Within r2SCAN+rVV10 shifted to the HSE06 gap, (AsCl4)(AsF6) (P4/n) is found to have a refractive index at long wavelengths of 1.65, an electronic permittivity of 2.71, a refractive index at 589 nm of 1.67, a birefringence at long wavelengths of 0.009, a birefringence at 589 nm of 0.009 and a Abbe number of 41. ThFe4As12 (Im-3) was studied in r²SCAN, where its energy above hull equals 0.0 meV/atom, its cohesive energy equals 3.81 eV/atom, its density equals 7.93 g/cm³ and its formation energy with spin-orbit coupling equals -0.339 eV/atom. Within r²SCAN, KSi$_2$P$_3$ (C2/c) is found to have an electron mass (along b) of 0.23 m_e, an electron mass (along a) of 0.23 m_e and an electron mass (normal to the ab plane) of 18 m_e. SrAu$_2$Sb$_2$ (P2$_1$/m) was studied in r2SCAN+rVV10, where its nearest neighbours (Au–Sb) equals 2.65 Å and its nearest neighbours (Sr–Au) equals 3.27 Å. Within r²SCAN, TiNb$_{14}$Cr (Cmmm) is found to have a magnetic moment of 0.0 μB per atom. MnNb3Se8 (P-6m2) was studied in r2SCAN+rVV10, where its states at the Fermi level per eV per atom of its element (Mn 3d) equals 0.047, its states at the Fermi level per eV per atom of its element (Nb 4d) equals 0.97 and its states at the Fermi level per eV per atom of its element (Se 4p) equals 0.12. Li$_2$TaVSe$_4$ (P$\bar{6}$m2) was studied in r²SCAN, where its field gradient Vzz (Li) equals -0.04 ×10²¹ V/m², its field gradient Vzz (Ta) equals -7.78 ×10²¹ V/m², its field gradient's asymmetry (Ta) equals 0.01, its quadrupole coupling size (Ta) equals 596 MHz, its highest NQR line (Ta) equals 128 MHz and its field gradient Vzz (V) equals 3.14 ×10²¹ V/m². Within r²SCAN, ScFe4Sn (F-43m) is found to have an interband ε2 (0.5 eV) of 92, an interband ε2 (0.75 eV) of 57, an interband ε2 (1 eV) of 31, an interband ε2 (1.25 eV) of 20, an interband ε2 (1.5 eV) of 24 and an interband ε2 (2 eV) of 27. Within r2SCAN+U, CdVO$_3$ (Pnma) is found to have an energy above hull of 0.0 meV/atom and a density of 5.22 g/cm³. Within r2SCAN shifted to the HSE06 gap+SOC, BiSe$_2$ (bismuth diselenide) (C2/m) is found to have a refractive index at long wavelengths of 4.19, an electronic permittivity of 17.5, a refractive index at 589 nm of 3.91, a birefringence at long wavelengths of 0.554, a birefringence at 589 nm of 1.085 and an onset of direct absorption at 1 per μm of 0.80 eV. Ni3VSb2(PO4)6 (R3) was studied in r2SCAN+U, where its magnetic moment equals 0.0 μB per atom. Within r2SCAN+SOC, K2Hg2Te2Se (C2/m) is found to have a valence split off energy of 0.52 eV, a valence spin splitting of 0.00 meV, a valence spin splitting coefficient α of 0.00 eV Å, a conduction spin splitting of 0.00 meV and a conduction spin splitting coefficient α of 0.00 eV Å. Within r²SCAN, La6RuIr2 (P21/c) is found to have a resistivity times mean free path along worst axis of 39.0 ×10⁻¹⁶ Ω m². C$_9$H$_{12}$N$_8$ (P$\bar{1}$) was studied in r2SCAN+rVV10, where its hole mass (at 7° from a) equals 10 m_e and its hole mass (at 3° from [01−1]) equals 25 m_e. YCrOSe$_2$ (C2/m) was studied in r²SCAN, where its elastic constant (C44) equals 60.3 GPa, its elastic constant (C55) equals 39.0 GPa, its elastic constant (C66) equals 70.1 GPa, its elastic constant (C15) equals -0.7 GPa, its elastic constant (C25) equals -7.3 GPa and its elastic constant (C35) equals 14.3 GPa. Within r²SCAN, MoCuAl2 (Cmmm) is found to have a mean interband ε2 from 800 to 2500 nm of 24.